{"formula": "(001)-oriented polar orthorhombic Hf0.5Zr0.5O2 film (space group Pca2_1) between two short-circuited RuAl(110) electrodes", "case": "8 cation planes thick, ordered alloy, CsCl-type RuAl strained to fit the film, abrupt single-domain model, polarization counted from cubic fluorite, with 1/2 O removed and 1/2 N added for each outermost cation at its top interface, polarized toward the top interface, at the interface that the polarization points away from", "xc": "r²SCAN+rVV10", "remark": "not checked against measurements", "N_contacts/A for Zr(film)–Ru(electrode) [per nm²]": 6.3, "minimum distance between Zr in the film and Ru in the electrode [Å]": 2.72, "average Zr(film)–Ru(electrode) contact distance [Å]": 3.26, "N_contacts/A for Hf(film)–Ru(electrode) [per nm²]": 6.3, "minimum distance between Hf in the film and Ru in the electrode [Å]": 2.77, "average Hf(film)–Ru(electrode) contact distance [Å]": 3.32}
{"formula": "one cesium atom on free-standing monolayer 1H-WSe2 with oxygen in place of one selenium of the upper face", "case": "where it lands from above", "xc": "r²SCAN+rVV10", "remark": "this method missed its lab check", "z − z_mid, with z_mid the mid-plane of the sheet [Å]": 3.87}
{"formula": "adsorbed SiH3CH3 → adsorbed SiH2CH3 + adsorbed H on Co/Si-terminated CoSi(100) bearing 2.6 acac ligands per nm²", "case": "1.56 nm² cell, acac: acetylacetonate", "xc": "harmonic transition-state theory on r²SCAN+rVV10//rev-vdW-DF2", "remark": "the same calculation in rev-vdW-DF2 missed its lab check on clean surfaces' barriers; any barrier to entering the layer is left out; the slab's lower magnetic state isn't used", "decadic logarithm of the reactive sticking coefficient at 300 °C in the absence of blocking by the layer": -0.8}
{"formula": "Mg impurity at the fcc Ir Σ9 (221)[1-10] symmetric tilt GB", "case": "substituting for Ir, 1.13 solute atoms per nm²", "xc": "PBEsol + Landauer transport", "remark": "the same calculation in r2SCAN missed its lab check on pure metals' clean boundaries; may not be converged", "excess specific resistance relative to the clean boundary [fΩ m²]": 0.079, "Sharvin-corrected specific resistance [fΩ m²]": 0.689, "average reflection probability R [%]": 57.6, "Landauer–Büttiker conductance per unit area [×10¹⁵ S/m²]": 0.8370}
{"formula": "amorphous In-Ga-Zn-O (In:Ga:Zn = 3:1:2)", "case": "O atom (bonded to 3 In and 1 Zn; 3.36 Å from the defect) at an O vacancy holding two H (charge 0; as two H on metals; the missing O was bonded to 4 In; nearest metals In at 2.1 Å, In at 2.2 Å, In at 2.5 Å, In at 2.5 Å and Ga at 3.6 Å)", "xc": "DFT (r2SCAN)", "remark": "not checked against measurements; a learned potential made the glass; with the core hole its sign may differ", "initial-state O 1s core-level shift (CLS) from the mean O binding energy in the defect-free film [eV]": -0.14, "O 1s binding energy shift without final-state effects, relative to the same atom in the absence of the defect [eV]": 0.24}
{"formula": "β-Ga2O3 (C2/m) with substitutional Ta_Ga at a concentration of 3.2×10²¹ cm⁻³ (8.33% of Ga sites)", "case": "periodic array of neutral dopants, site beside 6 O, at the undoped r2SCAN lattice, site symmetry m, no spin-orbit coupling", "xc": "DFT (r2SCAN)", "remark": "the same calculation in HSE06 missed its lab check; dopant states pin the Fermi level, so the carrier count is an estimate", "computed doping-induced band gap change between the host-like band edges [eV]": 0.204}
{"formula": "YAl3N4", "sg": "Cm", "case": "Cd on Al's site, an ordered alloy, on the 2a site with 4 N neighbours at a mean 1.96 Å", "xc": "DD-RSH-CAM", "remark": "a lower state may be missing; a further charge may be stable; this method missed its lab check", "highest thermodynamically stable charge state [e]": 1, "lowest stable charge state [e]": -1}
{"formula": "silicon (100) surface in the 2×1 reconstruction with one hydrogen atom at each end of every dimer", "case": "etch step (*Si)2(*SiH)SnH + H2O2(g) → (*Si)2SnH(OH) + *SiH(OH) (H2O2 breaking the Sn-Si dimer bond; Sn in place of the reacting Si atom), 1.18 nm² cell", "xc": "r²SCAN+rVV10", "remark": "its k-points omit Γ, so the gap may be too wide", "vacuum-referenced highest occupied eigenvalue of the slab prior to the step [eV]": -5.16, "E_LUMO − E_vac of the slab before reaction [eV]": -3.50}
{"formula": "C_O near the interface of an a-SiO2 layer on a-InGaZnO4 (model #2)", "case": "3.4 Å into the amorphous InGaZnO4 from interface 2", "xc": "HISS", "remark": "one site in one model; one charge is only metastable; the glass itself may hold the carrier; the defect moves or rebonds away from this site; includes a wider rearrangement of the stack; an unsure charge correction; its depth differs with its charge; the same calculation in HSE06 missed its lab check", "(+6/+5) charge transition level above the VBM of amorphous InGaZnO4 [eV]": 3.73}
{"formula": "the reaction Ta(NH)I3* → Ta(HI)NI2* on N-terminated ε-TaN(10-11)", "xc": "r²SCAN+rVV10//rev-vdW-DF2", "remark": "the same calculation in rev-vdW-DF2 missed its lab check; a pose with a barely broken bond is lower; the path's real top is probably higher; only an estimate, as no saddle converged", "forward barrier E_a,fwd, referenced to the adsorbed reactant [eV]": 0.77}
{"formula": "baddeleyite-type hafnium(IV) oxide", "case": "magnesium-for-hafnium substitution complexed with a scandium-for-hafnium substitution, charge 0, spin 1/2, about C1 symmetry, nucleus: Hf with 7 O at 2.05 to 2.31 Å, 3.12 Å from the atom with the most spin", "xc": "r²SCAN on HSE06 geometries", "remark": "the isotropic part lacks core polarization", "Hf-177 isotropic HFCC [MHz]": -8.56, "axial part (A∥ − A_iso)/2 of the ¹⁷⁷Hf hyperfine tensor [MHz]": 0.21}
{"formula": "the transition state of the gas-phase ligand exchange MoBr4 + SiH2I2 → MoBr3I + SiH2BrI", "case": "triplet path", "xc": "ωB97X-D3(BJ)", "interatomic distance R(Mo-Br) of the cleaving bond [Å]": 2.63, "Mayer bond order of the breaking Mo–Br bond": 0.59, "interatomic distance R(Si-I) of the cleaving bond [Å]": 2.69, "Mayer bond order of the breaking Si–I bond": 0.65, "forming Mo–I bond length [Å]": 2.62, "Mayer bond order of the incipient Mo···I bond": 0.93}
{"formula": "SiO2 on the polar faces of GaN", "case": "Ga atom (bonded to 2 O at 1.78 to 2.04 Å and 2 N at 1.91 to 1.92 Å; 2.0 Å from the defect's centre; 0.7 Å into the GaN from the interface at the Ga face (0001) of GaN) at an N vacancy (charge 0; spin moment 1 μB; 1.3 Å into the GaN from the interface at the Ga face (0001) of GaN) in a stack", "xc": "r²SCAN ΔSCF on HSE06 geometries", "remark": "atoms' shifts narrowly missed their lab check; one small model of the interface; the mean of any spin-split line; atoms move off their sites", "Ga 2p core-level shift relative to the mean binding energy inside defect-free GaN [eV]": 0.18}
{"formula": "an O vacancy near the interface of Al2O3 on Ga-terminated GaAs(001)", "case": "0.1 Å into the amorphous Al2O3 from interface 2, the lower cation-terminated (001) face of GaAs against Al2O3, at a site bonded to 1 Al + 2 Ga", "xc": "DFT (r2SCAN)", "remark": "one site in one model; a lower structure may be missing; the same calculation in HSE06 missed its lab check", "Hubbard U of the defect level, U_eff, with q = +1 as the middle charge state [eV]": -0.88}
{"formula": "glassy CaMgSi2O6", "case": "one H2 molecule, at one cell's lowest site, centred 2.4 Å from the nearest atom of the undisturbed glass, closest contact H to O 2.18 Å", "xc": "r²SCAN on r²SCAN+rVV10 geometries", "remark": "not checked against measurements; a learned potential made the glass", "insertion energy (from the gas phase, negative when bound) [eV]": 0.11}
{"formula": "a bilayer of ZrSSe (Se-Zr-S from the bottom) on SnS2 in AbC AbC stacking", "case": "sites lettered from the bottom, anions in capitals, strained to a common lattice", "xc": "rev-vdW-DF2", "remark": "not checked against measurements; sensitive to the choice of valence shells", "interlayer distance between facing atomic planes [Å]": 2.909}
{"formula": "bare bixbyite In2O3(111)", "case": "surface In atom (bonded to 5 O, and to S of the adsorbate; 0.8 Å below the adsorbate-free surface's top heavy atom; one of 2 alike) beside reacted H2S (split into SH (on In) and H (on O)), coverage 0.56 per nm²", "xc": "r²SCAN ΔSCF on r²SCAN+rVV10 geometries", "remark": "its lab check passed, but had no case like this; other products may be lower", "XPS chemical shift of In 3d5/2 from the substrate component [eV]": 0.12, "In 3d5/2 initial-state shift vs. the substrate line [eV]": 0.04, "ΔBE_final(In 3d5/2) vs. substrate peak [eV]": 0.08}
{"formula": "hydroxylated β-Ga2O3(010), with 5.8 terminal OH and 5.8 bridging OH per nm²", "case": "O atom (in C4H10GaO3; bonded to H and O; donating an H bond to O) of the adsorbed product of the step O-GaEt2* + O3 → O-GaEt(CH2CH2-OOOH)* (earlier: GaEt3 binds at O-H and loses Et as C2H6), coverage 0.73 per nm²", "xc": "r²SCAN ΔSCF on r²SCAN+rVV10 geometries", "remark": "not checked against measurements; the product may have lower forms; less sure, as electrons probably drifted into a level that the hole pulls down", "BE(O 1s) − BE(O 1s, O bonded to O in O3 gas) [eV]": -3.36, "ΔBE_final-state(O 1s) relative to O bonded to O in O3(g) [eV]": -1.77}
{"formula": "heavily doped InGaZnO4 (R3m) in which 3.1×10²¹ boron atoms per cm³ replace 25% of the zinc atoms", "case": "crystal with Ga and Zn in separate layers, periodic array of neutral dopants, at the undoped r2SCAN lattice, site symmetry m, no spin-orbit coupling", "xc": "LAK on r²SCAN geometries", "remark": "the same calculation in HSE06 missed its lab check; the host is distorted throughout the cell; another form is close in energy, and other methods may prefer it", "optical effective mass of electrons m*_opt [m₀]": 0.676, "bare plasma energy [eV]": 2.50}
{"formula": "a single Rh adatom on Pd(100)", "xc": "transition-state theory on RPBE with PBEsol's prefactor", "remark": "the same calculation in r2SCAN+rVV10 missed its lab check on barriers; the slab's magnetism may be an artefact", "site-to-site jump frequency per path along the easiest direction at 25 °C [s⁻¹]": 0.00072, "site-to-site jump frequency per path along the easiest direction at 100 °C [s⁻¹]": 1.0, "site-to-site jump frequency per path along the easiest direction at 250 °C [s⁻¹]": 3900, "site-to-site jump frequency per path along the easiest direction at 400 °C [s⁻¹]": 380000}
{"formula": "Ga7AlAs8", "sg": "F-43m", "case": "hydrogen interstitial defect, an ordered alloy, in the growth that favours it most, with chemical potentials relative to the elements of -0.71 eV for H", "xc": "r²SCAN with HSE06 band edges", "remark": "a lower state may be missing; not checked against measurements", "charge-state +1 formation energy (E_F at the VB maximum) [eV]": 1.38, "charge-state 0 formation energy (E_F at the VB maximum) [eV]": 2.73, "charge-state -1 formation energy (E_F at the VB maximum) [eV]": 2.98, "formation energy with the Fermi level at midgap [eV]": 2.12}
{"formula": "an O vacancy near the interface of amorphous SiO2 on monolayer MoS2", "case": "4.5 Å into the amorphous SiO2 from interface 1, total charge 0, reaction: Si-Si + a free H atom → Si• + H-Si, or a bridge of H", "xc": "HSE06+D3(BJ)", "remark": "one path at one site in one model; may include a change elsewhere in the stack; not checked against measurements", "E_TS − E(neutral site) − E(free H atom) [eV]": 0.04, "product-state energy relative to the neutral site and a H atom in vacuum [eV]": -0.72}
{"formula": "amorphous In-Ga-Zn-O (In:Ga:Zn = 1:4:1)", "case": "O atom (bonded to 1 In and 3 Ga at 1.85 to 2.24 Å), defect-free, quenched sample 8", "xc": "DFT (r2SCAN)", "remark": "such values missed their lab check; a learned potential made the glass", "C_Q (e²qQ/h) of ¹⁷O [MHz]": 1.82, "asymmetry η_Q of the quadrupole coupling tensor": 0.30}
{"formula": "tin adatom on tungsten (211)", "xc": "transition-state theory on r²SCAN+rVV10 with PBEsol's prefactor", "remark": "this method missed its lab check on barriers; the program warned about an electronic state; the slab's magnetism may be an artefact", "site-to-site jump frequency per path along the easiest direction at 25 °C [s⁻¹]": 590000, "site-to-site jump frequency per path along the easiest direction at 100 °C [s⁻¹]": 1.2e+07, "site-to-site jump frequency per path along the easiest direction at 250 °C [s⁻¹]": 3.6e+08, "site-to-site jump frequency per path along the easiest direction at 400 °C [s⁻¹]": 2.4e+09}
{"formula": "non-crystalline InGaZnO4 formed by cooling at 270 kelvin per picosecond", "case": "O atom (bonded to 1 In and 3 Ga; 2.51 Å from the defect) at an O vacancy with one H 2.7 Å away (charge -1; as H on metal; the missing O was bonded to 1 In, 1 Ga and 1 Zn; the metals nearest to the vacant site are In at 1.3 Å, Ga at 1.6 Å, Zn at 2.7 Å, In at 3.1 Å and Ga at 3.4 Å)", "xc": "LAK on r²SCAN geometries", "remark": "such values missed their lab check; a learned potential made the glass; metals trap two of the electrons, and in HSE06 such forms are almost never as stable as charge +1", "C_Q (e²qQ/h) of ¹⁷O [MHz]": -2.26}
{"formula": "one bromine atom introduced into the amorphous WSi2 structure", "case": "mean over cells, no tunneling", "xc": "RPBE + harmonic transition-state theory on rescaled r²SCAN geometries and vibrations", "remark": "not checked against measurements; a site's energy may be too low, if the glass itself settled; a most stable site has a host atom moved to another place, and a lower one may have been missed; mostly host atoms move at a saddle, so the prefactor is poor; leaves out a cell with no converged saddle; for H in metallic glasses such barriers are mostly above the measured ones; a learned potential made the glass; may be off by several orders of magnitude", "log10 diffusivity (m²/s, 25 °C)": -68.4, "log10 diffusivity (m²/s, 100 °C)": -56.1, "log10 diffusivity (m²/s, 400 °C)": -34.2}
{"formula": "gas-phase dissociation BMe2(CH2SiMe3) → BMe(CH2SiMe3) + CH3", "xc": "PBE0-D3(BJ)//ωB97X-D3(BJ)", "remark": "not checked against measurements", "BDE(0 K) [eV]": 4.27}
{"formula": "cubic cadmium(II) telluride", "case": "bismuth-for-cadmium substitution", "xc": "r²SCAN+rVV10 with HSE06 band edges", "remark": "a further charge may be stable", "highest thermodynamically stable charge state [e]": 1, "lowest stable charge state [e]": 0.00}
{"formula": "MgZn3Se4", "sg": "P-43m", "case": "oxygen interstitial defect, an ordered alloy, with the pure elements as reservoirs", "xc": "r²SCAN with HSE06 band edges", "remark": "a lower state may be missing; not checked against measurements", "formation energy with the Fermi level at midgap [eV]": -0.35, "favored charge state for the Fermi level at the gap center [e]": 0.00}
{"formula": "carbon interstitial near the interface of nitrided SiO2 on polar 4H-SiC surfaces", "case": "0.6 Å into the amorphous SiO2 from interface 2, the C face, (000-1), of 4H-SiC against nitrided SiO2, bonded to 1 C + 3 Si at charge +2, bonded to 1 C + 2 Si at charge -4, Fermi level at the VBM of 4H-SiC, against graphite", "xc": "HISS", "remark": "one site in one model; includes a wider rearrangement of the stack; the defect moves or rebonds away from this site; not checked against measurements", "defect formation energy in charge state -1 [eV]": 5.80}
{"formula": "gaseous TiF(OH)3", "case": "name: fluorotrihydroxotitanium", "xc": "binary-encounter-Bethe (BEB) theory on G0W0 levels//ωB97X-D3(BJ)", "remark": "not checked against measurements", "electron-impact total ionization cross section (TICS) at 15 eV [Å²]": 0.738, "electron-impact total ionization cross section (TICS) at 20 eV [Å²]": 2.80, "electron-impact total ionization cross section (TICS) at 30 eV [Å²]": 5.98, "electron-impact total ionization cross section (TICS) at 50 eV [Å²]": 9.15, "electron-impact total ionization cross section (TICS) at 70 eV [Å²]": 10.3, "electron-impact total ionization cross section (TICS) at 100 eV [Å²]": 10.7}
{"formula": "gas-phase dissociative ionization e⁻ + SiMe3(StBu) → SiMe3⁺ + StBu + 2 e⁻", "xc": "CCSD(T)//ωB97X-D3(BJ)", "remark": "not checked against measurements", "thermochemical onset at 0 K [eV]": 10.13}